4H-germanium (space group P63/mmc) was studied in DFT (r2SCAN) (remark: doubtful: it includes the strain energy of another functional's geometry), where its energy difference ΔE with respect to the P43212 phase equals -159.5 meV atom⁻¹.
Within PBE+D3, alpha-cristobalite SiO2 (space group P41212) (remark: doubtful: it includes the strain energy of another functional's geometry) is found to have an energy difference ΔE with respect to the P43212 phase of 0.06 meV atom⁻¹.
α-cadmium diphosphide was studied in DFT (r2SCAN), where its energy difference ΔE with respect to the P43212 phase equals 0.33 meV atom⁻¹.